Experiment gives undoped TeO2 (P41212) an optical gap of 3.5 eV. We ran GGA-PBEsol on Ir substituting for Te in α-TeO2 (P41212) (6.25% Ir) and found that its calculated widest band gap in the vicinity of the Fermi level is 1.405 eV and its calculated highest occupied to lowest unoccupied eigenvalue gap is 0.000 eV.
We ran HSE on the neutral V_{Sc} defect (next to 2 C, 2 N and 2 O) in Sc4CNO2 (#139) (40-atom host supercell) and found that its electronic DOS in a window of about ±0.4 eV centered on the Fermi energy is 0.110 states/eV per atom.
When BaSr3Pd (I4mm) is calculated with GGA-PBEsol, the elastic constant C33 is 21.72 GPa, the elastic constant C44 is 9.53 GPa, the isotropic Poisson ratio (VRH) is 0.229, the vL (polycrystal) is 2.804 km/s, the transverse wave speed cT in a polycrystalline solid is 1.663 km/s and the Debye temperature from elastic constants is 154.3 K.
We ran PBEsol+DMFT on the Zr_{Ga} defect in L12 Fe3Ga (on 1 of 8 sublattice sites) and found that its long-time d-shell moment in the paramagnet (maximum over sites) is 1.687 μB and its max. d-shell μ_inst is 2.268 μB.
We ran HSE on the Ba8CuGa2 (001) surface (#12) (15.0 Å thick) (remark: doubtful: it includes the strain energy of another functional's geometry) and found that its surface energy per unit area is 0.4 J/m2.
When a neutral H interstitial in Ti3Nb2 (I4/mmm) (25-atom cell, Nb-rich) is calculated with PET-OMAD-S (machine-learned potential), the formation energy is -0.6 eV.
We ran SOGGA on the Mg3YCu3 (0001) surface (#176) (6.5 Å thick) (remark: doubtful) and found that its electronic DOS in a window of about ±0.2 eV centered on the Fermi energy is 0.485 states/eV per atom.
When the SrBiO2Br (010) surface (#11) (10.6 Å thick) is calculated with HSEsol, the electron affinity χ is 1.8 eV.
When the AgAlTe2 (010) surface (#31) (8.8 Å thick) is calculated with GGA-PBEsol, the electron affinity χ is 4.1 eV.
We ran r²SCAN on the neutral V_{Zr} defect in NaBiZr2O6 (#12) (30-atom host supercell) and found that its calculated highest occupied to lowest unoccupied eigenvalue gap is 1.568 eV.
We ran r²SCAN on a thin (010)-oriented layer of Ce2Ru2Al (thickness ≈ 10 Å, Lu substituted for the outermost Ce) (remark: doubtful: the cells may differ in a second way, such as a distortion that only some of them made, so their differences needn't come from the stated change) and found that its WF is 3.1 eV.
We ran v2-sregTM on the PdAsS (001) surface (#198) (5.9 Å thick) and found that its WF is 5.1 eV.